Task: estimate the PBEsol+D3(BJ) result for a S-on-P substitution (next to 4 In) in GaIn2P3 (space group I-4m2) (1 in 15) (remark: doubtful: it includes the strain energy of another functional's geometry).
Answer: substitution energy 0.0 eV

Task: estimate the SevenNet-0 (machine-learned potential) result for WNiO4(001) surface (space group P2/c) (5.0 Å film).
Answer: specific surface energy 1.0 J m⁻²

Task: estimate the GGA-PBEsol result for natisite-type TiLi2GeO5.
Answer: average ε∞ 3.775, directionally averaged long-wavelength refractive index 1.943 and birefringence (ne − no) -0.088

Task: estimate the AM05 result for In2CuAu(10-10) surface (space group P-3m1) (3.6 Å film).
Answer: electron work function 3.9 eV